Computed values

transition-state theory on r²SCAN+rVV10 (no better than guessing on published processes) predicts that the initial uptake of (cyclopentadienyl)tris(dimethylamido)hafnium after the inhibitor benzenethiol (100 Pa; a layer with a one-molecule gap in each cell wherever it stays) on clean tungsten (110) versus OH-terminated amorphous SiO2 (4.1 OH/nm²) (precursor supplied at 10 Pa) (remark: this method missed its lab check on sticking probabilities; first steps on ideal surfaces, not a film's selectivity; one patch of a glass that a learned potential made; the slab has a lower form; this approach missed its lab check on selectivity; uptake on W(110) may be too high) has a log10[uptake rate on W(110) / uptake rate on SiO2] at 150 °C of 0.0, a log10[uptake rate on W(110) / uptake rate on SiO2] at 250 °C of -0.4 and a log10[uptake rate on W(110) / uptake rate on SiO2] at 350 °C of -1.9.